Simulation summary

The hafnium-zirconium pair (Hf_Al–Zr_Al) in alpha-Al2O3 (R-3c) (charge +1, spin 1/2, about C3 symmetry, nucleus: Hf with 6 O at 2.00 to 2.13 Å, part of the defect, 2.75 Å from the atom with the most spin) was studied in PBEsol on HSE06 geometries (remark: hardly checked against measurements for such a metal; the orbital term is left out, and may be large; the isotropic part lacks core polarization), where its ¹⁷⁷Hf isotropic hyperfine parameter a_iso equals 17.0 MHz and its ¹⁷⁷Hf anisotropic hyperfine parameter b (A∥ = a + 2b) equals 6.08 MHz.
The scandium-nitrogen pair (Sc_Ga–N_i) in wurtzite GaN (P63mc) (M_tot = 1 μ_B at q = +2, M_tot = 2 μ_B at q = +1) was studied in HISS (remark: other motions may carry the capture; the carrier changes its orbital on the way; such barriers missed their lab check, and real ones can be far lower), where its ΔE_b for e⁻ capture (Marcus), initial charge state +2 equals 0.55 eV.
Within r2SCAN meta-GGA, cleavage on the (100) plane of Rh2Si (Pnma) (Co2Si-type structure, axes b < a < c, cut between atomic planes 0.72 Å apart, with Rh outermost on both sides) (remark: not checked against measurements) is found to have an ideal work of separation to form two surfaces relaxed with (1×1) periodicity of 4.53 J/m^2, an ideal work of separation W_sep to create two unrelaxed surfaces of 5.01 J/m^2, an ideal cleavage strength (rigid separation) of 29.9 GPa, a separation δ at maximum traction of 0.6 Å and an unrelaxed cleavage energy per broken bond of 0.53 eV.
Within r2SCAN meta-GGA, V-doped Σ11 (113)[1-10] symmetric tilt grain boundary in fcc Cu (Γ = 1/0.85 atoms/nm²) (remark: not checked against measurements) is found to have a free-surface segregation energy, ΔE_seg^FS, relative to substitutional solute in bulk Cu, with the solute where cleavage leaves it (negative = segregation favored) of 0.16 eV.
Within rev-vdW-DF2//r²SCAN+rVV10, HNMe2 adsorbed on fluorinated monoclinic ZrO2(001), with 7.5 bridging F per nm² (undissociated, 0.93 molecules/nm²) (remark: not checked against measurements) is found to have an adsorption energy E_ads (negative = exothermic) of -1.51 eV.
Within LDA on r²SCAN+rVV10 geometries, a short-circuited W(110)/Hf0.5Zr0.5O2(001)/W(110) capacitor with a polar Pca2_1 film (8 cation planes thick, ordered alloy, bcc W strained to fit the film, single domain, polarization counted from cubic fluorite, with Ge in place of all the outermost cations at its top interface) (remark: not checked against measurements; an interface reacted) is found to have a difference in average electron barrier height of the two interfaces (polarization up minus down) of -0.86 eV and a ΔE (P_up state minus P_down state) of -0.15 J/m^2.
An ordered monolayer of the sulfonic acid C8H18O3S (R-SO3H → RSO3* + ½ H2, R = octyl) on bare Rh(111) (4.02 molecules per nm², 1 per cell) was studied in optB88-vdW on rev-vdW-DF2 geometries (remark: this kind of calculation missed its lab check; such changes were mostly too negative; noisy by about 0.05 eV), where its work function shift ΔΦ on coating equals -2.58 eV.
Within B2GP-PLYP-D3(BJ)//ωB97X-D3(BJ), the gas-phase dissociative electron attachment e⁻ + MnEt(CO)4 → Mn(CO)4 + C2H5⁻ (remark: not checked against measurements; the double hybrid and the other functionals disagree; a ground state's spin is unsure; spin-contaminated) is found to have a thermochemical threshold E_th(0 K) of 3.57 eV.
cation–anion co-doped tetragonal Hf0.5Zr0.5O2 (P42/nmc) with Ta on 12.5% of cation sites and N on 6.25% of anion sites (zero pressure, one Hf14Zr14Ta4O60N4 SQS) was studied in DFT-LDA (remark: the same calculation in r2SCAN+rVV10 missed its lab check; the tetragonal cell is distorted, and is tetragonal only on average), where its tr(ε^S)/3 (static, relative) equals 46.9, its lowest principal clamped static permittivity ε^S equals 21.9, its intermediate principal static dielectric constant (strain-clamped) equals 46.0 and its largest principal static dielectric constant at fixed strain equals 72.9.
Within RPBE//rev-vdW-DF2, an atomic Cl adsorbate on the Al termination of Al3Ti(110) after preadsorption of C to an areal density of 10.7 atoms/nm² (cell cross-section 1.4 nm^2) (remark: the same calculation in rev-vdW-DF2 missed its lab check on clean surfaces; the surface itself rearranges; the layer rearranges into a lower form than its reference; the layer has a lower arrangement that the search missed; may include a further rebuilding of the surface) is found to have an E_ads (negative if bound) of -4.38 eV.
An ordered monolayer of the thiol C12H26S (R-SH → RS* + ½ H2, R = dodecyl) on (0001) face of bare titanium (coverage 3.85 molecules nm⁻², 2 per surface cell) was studied in optB88-vdW on rev-vdW-DF2 geometries (remark: not checked against measurements; r2SCAN+rVV10's magnetism here may be an artefact; noisy by about 0.05 eV), where its substrate workfunction (WF) before SAM deposition equals 4.58 eV.
Mg-doped 3C-SiC (F-43m) with 6.25% of the Si sites substituted (3.0×10²¹ cm⁻³) (neutral dopants arranged periodically, fixed undoped r2SCAN cell, without spin-orbit interaction) was studied in TASK on r²SCAN geometries (remark: not checked against measurements; its carriers are neither clearly free nor bound), where its magnetic moment per impurity atom equals 2 μB, its local magnetic moment of Mg equals 0.05 μB and its magnetic moment on the nearest neighbors of Mg equals 0.78 μB.
Within r2SCAN meta-GGA, an O atom (bonded to 1 Ga and 3 Zn; 2.63 Å from the defect) at interstitial H (charge -1; as H on metal; nearest metals Zn at 1.6 Å, Zn at 1.7 Å, Zn at 2.3 Å, Zn at 2.5 Å and Ga at 2.9 Å) in amorphous Ga-Zn oxide (Ga:Zn = 1:2) (remark: not checked against measurements; a learned potential made the glass; usually not the lowest form at this charge; without the cell's charged background, about 0.2 eV higher per unit of positive charge; with the core hole its sign may differ) is found to have an O 1s binding energy shift in the initial-state approximation, relative to the O mean in the pristine film of -0.17 eV and an O 1s BE shift (initial state only, same atom, defective minus pristine) of -0.34 eV.
a freestanding (010)-oriented monoclinic HfO2 (P21/c) thin film with a thickness of 5 cation layers (unpassivated) was studied in r²SCAN+rVV10 (remark: this method missed its lab check), where its cation interlayer relaxation Δd_1,2 vs. bulk (counted from the surface inward, top and bottom averaged) equals -8.4 % and its cation interlayer relaxation Δd_2,3 vs. bulk (counted from the surface inward, top and bottom averaged) equals 0.9 %.
A Ga atom (with a share of the trapped electrons; neighbours O at 1.86, 1.95 and 2.01 Å; nearest metal Zn at 2.42 Å; 1.7 Å from the defect) at an O vacancy with one H 2.3 Å away (charge -1; as H on metal; the missing O was bonded to 2 Ga and 1 Zn; the metals nearest to the vacant site are Zn at 1.2 Å, Ga at 1.7 Å, Ga at 2.5 Å, Ga at 3.0 Å and Ga at 3.1 Å) in amorphous gallium-zinc oxide (2:1 Ga:Zn) was studied in r2SCAN meta-GGA (remark: not checked against measurements; a learned potential made the glass; metals trap two of the electrons; without the cell's charged background, about 0.2 eV higher per unit of positive charge; with the core hole its sign may differ), where its Ga 1s binding energy shift in the initial-state approximation, relative to the Ga mean in the pristine film equals -0.21 eV and its Ga 1s BE shift (initial state only, same atom, defective minus pristine) equals -0.23 eV.
An In atom (bonded to 6 O; 3.71 Å from the defect) at interstitial H (charge -1; as H on metal; nearest metals Ga at 1.6 Å, In at 2.0 Å, Ga at 2.7 Å, In at 2.7 Å and Ga at 3.3 Å) in amorphous indium-gallium oxide (1:1 In:Ga) was studied in r2SCAN meta-GGA (remark: such values missed their lab check, which had only other elements; a learned potential made the glass; usually not the lowest form at this charge), where its nuclear quadrupole interaction constant C_Q(¹¹⁵In) equals -424 MHz and its electric field gradient asymmetry parameter equals 0.19.